Formula	Symmetry	Case	Method	Remark	Result
Al₀.₂₅Ga₀.₇₅N(0001) with an overlayer of Al₂O₃	-	O atom (bonded to 4 Al at 1.89 to 2.03 Å; 2.3 Å from the defect's centre; 3.1 Å into the amorphous Al2O3 from the interface at the N face (000-1) of Al0.25Ga0.75N) at an O vacancy (charge +2; 1.7 Å into the amorphous Al2O3 from the interface at the N face (000-1) of Al0.25Ga0.75N) in a stack	PBEsol ΔSCF on HSE06 geometries	atoms' shifts narrowly missed their lab check; one small model of the interface; the glass has partly ordered; includes a wider rearrangement of the stack	O 1s BE shift vs. the same atom without the defect 1.68 eV; initial-state term of ΔEB(O 1s) relative to the same atom in the defect-free model 1.92 eV; core-hole screening contribution to the O 1s shift with respect to the same atom in the absence of the defect -0.24 eV
reaction Ir(EtCp)(chd)* → Ir(chd)* + (EtCp)* on Ir(111) precovered with 3.7 NH per nm²	-	1.61 nm² cell, chd: 1,3-cyclohexadiene	rev-vdW-DF2	this method missed its lab check on clean surfaces' barriers; the layer has a lower arrangement that the search missed; the search may have missed a lower arrangement of the layer; DFT didn't follow the whole path; the saddle is mainly another motion than the bond's breaking	reaction barrier measured from the adsorbed reactant 1.14 eV
interstitial H near the Si(110)/SiO₂ interface	-	interface 1, 0.3 Å deep in Si, 1 bonded Si neighbours when charged +1, 1 when charged -1	DFT (r2SCAN)	one site in one model; shallow levels aren't counted	equilibrium trap charge state with EF at Ev of Si 1 e; most stable charge state for a Fermi level at the Si conduction-band edge -1 e
a-In–Ga–Zn–O with cation ratio In:Ga:Zn = 4:1:1	-	O atom (bonded to 2 In and 1 Ga; 2.86 Å from the defect) at an O vacancy (charge +2; the missing O was bonded to 3 In; nearest metals In at 2.3 Å, In at 2.4 Å, In at 2.8 Å, In at 3.6 Å and In at 3.6 Å)	DFT (r2SCAN)	not checked against measurements; a learned potential made the glass; includes a lasting rearrangement of the glass; without the cell's charged background, about 0.2 eV higher per unit of positive charge; with the core hole its sign may differ	initial-state O 1s core-level binding energy shift relative to the O average in the defect-free film 0.65 eV; O 1s binding energy shift in the initial-state approximation, relative to the same atom without the defect 0.30 eV
the reaction NbCl5* → NbCl4* + Cl* on Si-terminated NbSi2(10-12) precovered with 3.3 N(CH3)2 per nm²	-	1.53 nm² cell	RPBE//rev-vdW-DF2	the layer rearranges into a higher form than its reference, and a lower one may exist; the saddle has no imaginary mode on a rigid slab; the surface itself rearranges; the search may have missed a lower arrangement of the layer; the reactant is unbound in this method, so this means little	reaction barrier measured from the adsorbed reactant 0.23 eV
pristine cobalt (0001) substrate	-	Cl atom (in Cl3Ti; bonded to Ti, and to Co of the surface; one of 3 alike) of the adsorbed product of the step TiCl4 → TiCl3* + Cl*, areal coverage of 1.19 per square nanometer	r2SCAN+rVV10	the product may have lower forms	d(Cl–Ti) 2.29 Å; adsorbate–substrate bond distance d(Cl–Co) 2.49 Å; height h above the top non-H atom of the adsorbate-free slab 2.6 Å
amorphous In-Ga-Zn oxide (In:Ga:Zn = 1:4:1)	-	O atom (bonded to 2 In and 1 Ga at 1.82 to 2.48 Å), defect-free, quenched sample 7	DFT (r2SCAN)	such values missed their lab check; a learned potential made the glass; the sign means little, as η is near 1	¹⁷O quadrupolar coupling constant C_Q 4.75 MHz; quadrupolar asymmetry 0.91
bare Mo(110)	-	Hf atom (bonded to 4 N) of intact adsorbed Hf(NEtMe)4, coverage 0.65 per nm²	RPBE ΔSCF on r2SCAN+rVV10 geometries	its lab check passed, but had no case like this; its calibration, in a metal, may not carry over; less sure for a transition metal in a compound	Hf 4f7/2 core-level binding energy relative to EF (calibrated against one experimental peak) 15.23 eV
AlSb (F-43m) with 6.25% of the Sb atoms replaced by Se (1.1×10²¹ cm⁻³)	-	without spin-orbit coupling, r2SCAN+rVV10 cell size and shape kept as before doping, periodically spaced neutral dopants	TASK on r2SCAN geometries	the same calculation in HSE06 missed its lab check; the mass is rough, as the band is strongly mixed; the sampled k-points may miss some valleys	m*e,opt 0.455 m_0; unscreened plasma frequency 1.80 eV
O interstitial near the amorphous Al₂O₃/amorphous In₃GaZn₂O₈ interface	-	1.5 Å deep in the amorphous Al₂O₃ measured from interface #2, number of bonds: 2 to O for charge +2 e, 2 to Al and 1 to Ga for charge -2 e	TASK	one site in one model; the glass itself may hold the carrier; its depth differs with its charge; the same calculation in HSE06 missed its lab check	defect level (+1/0) above EV of a-In₃GaZn₂O₈ 0.00 eV
ZnF2(110)	-	ligand transfer F* + SiCl2(CH3)2 → Cl* + SiFCl(CH3)2, which hands Cl to a top Zn atom (originally bonded to 5 F), 1.65 nm² cell	ωB97M-V//r2SCAN+rVV10	not checked against measurements	energy of the most strongly bound state found relative to the separated reactants -1.90 eV; ΔE from the most strongly bound state found to the isolated products 1.16 eV
reaction Al(C2H5)(EtCp)* → Al(EtCp)* + C2H5* on Al-terminated NiAl(100)	-	-	RPBE//rev-vdW-DF2	an adsorbate's ring lies on the surface, and has nearly left its metal; the saddle is mainly another motion than the bond's breaking	reaction barrier measured from the adsorbed reactant 0.85 eV
reaction HCOOH* → HCO* + OH* on Ru(0001) precovered with 1.3 dmpd per nm²	-	1.59 nm² cell, dmpd: 2,4-dimethylpentadienyl	RPBE//rev-vdW-DF2	not checked against measurements; an adsorbed state may be short-lived	reaction energy at infinite separation of the adsorbed species -0.17 eV
a free-standing (001) film of 10 cation layers cut from α-PbO2-type (Pbcn) SnO2	-	indexed on a 4.7 × 5.7 × 5.2 Å cell, bare	r2SCAN+rVV10	not checked against measurements	surface energy γ (mean of both faces) 1.90 J m⁻²; relative energy with respect to the bulk rutile phase (P42/mnm) 361.5 meV per cation; E_rel of the parent bulk (ref. bulk rutile, P42/mnm) 41.3 meV per cation; magnitude of the vacuum potential step across the slab 0.00 eV
monoclinic hafnium oxide	P2₁/c	complex of a Ba-for-Hf substitution and a H interstitial, lowest-energy configuration for each charge state	hybrid DFT (HSE06)	not checked against measurements	E_f(strained) − E_f(unstrained) for q = -1 at EF = E_VBM, hydrostatic ΔV/V0 = -1.5% 377 meV; E_f(strained) − E_f(unstrained) for q = -1 at EF = E_VBM, hydrostatic ΔV/V0 = +1.5% -418 meV; formation energy at +2% (001) biaxial strain relative to the unstrained crystal, charge state -1, Fermi level at the valence band maximum -868 meV; formation energy relative to the unstrained crystal at -1% strain under [100] uniaxial stress, charge -1, Fermi energy at the valence band edge 163 meV; formation energy relative to the unstrained crystal at +1% strain under [100] uniaxial stress, charge -1, Fermi energy at the valence band edge -181 meV
TS1, in water, for the OH⁻ anion, accompanied by N(CH₃)₄⁺, cleaving the Si-Ge bond of SiH(OH)₂-GeH₃ (SiGe cluster model)	-	3 further explicit waters, etchant at 1 mol/L, its parts already together, associative path; at this point: Si-O forms and 2 H transfers	ωB97M-V/SMD//B3LYP-D4	-	Si-Ge Wiberg bond order (bond to the leaving group) 0.90; IAO charge on the central Si atom 1.27 e; IAO partial charge of the leaving germanium atom 0.13 e; Si-O WBO (bond being formed) 0.13